Calculated properties

clean InAs(001)-β2(2×4), reaction PH2C(CH3)3(g) → PHC(CH3)3* + H* (dissociative adsorption; PHC(CH3)3 goes to the In atom and H to the As atom) at a threefold atom at the trench's edge and the dimer atom that it bears (bare In and bare As), 2.96 nm² cell by r²SCAN+rVV10 => transition-state interatomic distance of the P–In bond made in the reaction 2.55 angstrom, transition-state interatomic distance of the H–As bond made in the reaction 1.78 angstrom, transition-state interatomic distance of the P–H bond broken in the reaction 1.79 angstrom, lower bound on the imaginary frequency of the transition state 707 cm-1
the reaction WO2Cl2(g) + 3 CH3CH(CH3)OH(g) → W(s) + 3 CH3C(CH3)O(g) + 2 HCl(g) + 2 H2O(g) by r²SCAN+rVV10//rev-vdW-DF2 (remark: this method missed its lab check, putting depositions too far uphill) => electronic energy change of the reaction, ΔE 3.13 eV, free energy of reaction, ΔGr, at 200 °C and a partial pressure of 1 bar for each gas 0.52 eV, free energy of reaction, ΔGr, at 300 °C and a partial pressure of 1 bar for each gas 0.05 eV, free energy of reaction, ΔGr, at 400 °C and a partial pressure of 1 bar for each gas -0.41 eV
SiBrCH3 adsorbed on Mo/Si-terminated tetragonal MoSi2(110) by rev-vdW-DF2 (remark: some starts fell apart, so it may be short-lived) => sum of net atomic Bader charges over the adsorbate -0.25 e, work function change upon adsorption at one adsorbate per 1.25 nm² -0.08 eV, wavenumber of the stiffest harmonic adsorbate mode 3033 cm-1
gaseous Mn(OH)(CO)3, name: tricarbonyl(hydroxo)manganese by G0W0@ωB97X-D3(BJ)//ωB97X-D3(BJ) (remark: not checked against measurements) => negative of the energy of occupied level 7 relative to vacuum, counted from the highest, degenerate levels grouped 17.3 eV, negative of the energy of occupied level 8 relative to vacuum, counted from the highest, degenerate levels grouped 19.0 eV, negative of the energy of occupied level 9 relative to vacuum, counted from the highest, degenerate levels grouped 19.7 eV, negative of the energy of occupied level 10 relative to vacuum, counted from the highest, degenerate levels grouped 30.0 eV, negative of the energy of occupied level 11 relative to vacuum, counted from the highest, degenerate levels grouped 34.9 eV
solid Os(C10H14)(acac)2 (C10H14 has SMILES CC1=CCC2C=CCC1C2), molecular solid, space group: P21/c, formula units per primitive cell: 4, packing: hypothetical, from the Ru analog by rev-vdW-DF2 (remark: this method missed its lab check on differences between like compounds; this functional's sublimation energies depend on the pseudopotentials) => sublimation energy at 0 K without ZPE 133.7 kJ/mol, Δ_subH at 298 K (approximated by static Δ_subE − 2RT) 128.8 kJ/mol, ΔE (crystal → unrelaxed gas-phase molecules) 137.9 kJ/mol, monomer relaxation energy E(optimized) − E(crystal geometry) -4.1 kJ/mol
wurtzite AlN (P63mc), Ti on Al's site next to Zn on Al's site, charge -1, spin 1/2, about Cs symmetry, nucleus: Al with 4 N at 1.85 to 1.90 Å, 3.19 Å from the atom with the most spin, mean of 2 alike by HSE06 (remark: the isotropic part lacks core polarization) => aluminum-27 A-tensor principal value closest to zero 9.91 MHz, ²⁷Al principal hyperfine constant Aii (middle in magnitude) 10.7 MHz, largest-magnitude principal value of the ²⁷Al hyperfine tensor 13.2 MHz
interstitial oxygen near the interface between amorphous SiO2 and the underlying amorphous InGaZnO4, 4.7 Å into the amorphous InGaZnO4 from interface 1, bonded to 1 Ga + 1 In + 1 O at charge +2, bonded to 2 Ga + 2 In at charge -2, Fermi level at the VBM of amorphous InGaZnO4, against O2 molecules by HISS (remark: one site in one model; includes a wider rearrangement of the stack; not converged with the cell's size; not checked against measurements) => ΔHf (q = -1) 4.21 eV, ΔHf (q = -2) 5.99 eV
Cu2Al3 (P-3m1), free-standing 0.99 nm diameter [10-10] nanowire, 38 atoms per repeat, as Al22Cu16, 300 K, current along the wire by r²SCAN (remark: not checked against measurements; magnetic here, unlike the bulk, perhaps spuriously; another spin state competes) => ballistic conductance Gb 3.70 G₀, area-normalized ballistic conductance 0.369 ×10¹⁵ S/m², ratio of ballistic conductance per cross-sectional area to that of the bulk 0.661, σ/σ_bulk in the constant relaxation time approximation with τ = τ_bulk 0.273, majority-spin ballistic conductance fraction G_maj/(G_maj + G_min) 56 %
Ti5Si3-on-Ti5Si3(0001) thermal ALD (Si/Ti-terminated starting surface, TiF4 pulse then SiH2Cl2 pulse), doses: 10 Pa for 2 s then 100 Pa for 10 s, with 5 s purges by a mean-field microkinetic model on rev-vdW-DF2 (worse than guessing on published processes) (remark: this model missed its lab check; some by-products' volatility is assumed; no growth of Ti5Si3, with solid TiCl3 favoured; that may be false, as this functional puts deposition too far uphill) => net growth per cycle (GPC) of Si at 100 °C 0.00 atoms/nm², net growth per cycle (GPC) of Ti at 100 °C 0.00 atoms/nm²
A-type La2O3, Co_La, charge +1, spin 5/2, about C3v symmetry, nucleus: La with 7 O at 2.32 to 2.72 Å, 3.35 Å from the atom with the most spin, mean of 3 alike by HSE06 (remark: hardly checked against measurements for such a metal; the isotropic part lacks core polarization) => eigenvalue of the ¹³⁹La hyperfine interaction tensor with the smallest absolute value 5.71 MHz, ¹³⁹La A-tensor principal component (intermediate in magnitude) 6.16 MHz, eigenvalue of the ¹³⁹La hyperfine interaction tensor with the largest absolute value 11.7 MHz
amorphous mixed oxide of indium, gallium and zinc in the atomic proportions 1:1:2, Zn atom (bonded to 5 O; 2.93 Å from the defect) at an O vacancy holding one H (charge -1; as H on metal; the missing O was bonded to 1 In, 1 Ga and 2 Zn; nearest metals In at 1.6 Å, Ga at 1.6 Å, Zn at 2.5 Å, Ga at 2.9 Å and Zn at 2.9 Å) by LAK on r²SCAN geometries (remark: such values missed their lab check; a learned potential made the glass; metals trap two of the electrons, and in HSE06 such forms are almost never as stable as charge +1) => ⁶⁷Zn NQCC (C_Q) 15.3 MHz
regular As-As bond with 2 added F atoms near the Al2O3/As-terminated In0.5Ga0.5As(001) interface, 1.2 Å below the upper Al2O3/As-terminated In0.5Ga0.5As(001) interface (interface 1), in the In0.5Ga0.5As by r²SCAN (remark: one site in one model; one charge is only metastable; the passivant doesn't stay bonded at the defect; the defect moves or rebonds away from this site; includes a wider rearrangement of the stack; the same calculation in HSE06 missed its lab check) => +2/0 CTL relative to the In0.5Ga0.5As VBM -0.33 eV, +1/0 CTL relative to the In0.5Ga0.5As VBM -0.94 eV, 0/-1 CTL relative to the In0.5Ga0.5As VBM 0.68 eV, 0/-2 CTL relative to the In0.5Ga0.5As VBM 0.43 eV